Calculated properties

monoclinic Pt4Ca3Si2 [C2/m]
functional: DFT (r2SCAN)
average DOS within approximately ±0.2 eV of the Fermi level: 0.491 states/eV per atom

Pd2Te [I4/mmm], (001) surface, 8.2 Å film
functional: r2SCAN+rVV10
average DOS within approximately ±0.2 eV of the Fermi level: 0.573 states/eV per atom

orthorhombic iridium diboride [Pmmn]
functional: MS-PBEl
average DOS within approximately ±0.2 eV of the Fermi level: 0.264 states/eV per atom

orthorhombic RuNb3 [Cmcm]
functional: DFT (PBEsol)
average DOS within approximately ±0.2 eV of the Fermi level: 0.608 states/eV per atom

Zr4TiC5 [I4/mmm]
functional: DFT (r2SCAN)
average DOS within approximately ±0.2 eV of the Fermi level: 0.127 states/eV per atom

PtTe, (101) film, about 14 Å thick
functional: SOGGA
average DOS within approximately ±0.2 eV of the Fermi level: 0.112 states/eV per atom

monoclinic Al6Ag5(100) surface [C2/m], 9.3 Å film
functional: hybrid DFT (HSE06)
average DOS within approximately ±0.2 eV of the Fermi level: 0.239 states/eV per atom

tetragonal Nb2LaKO6 [I-42m]
functional: DFT (r2SCAN)
average DOS within approximately ±0.2 eV of the Fermi level: 0.281 states/eV per atom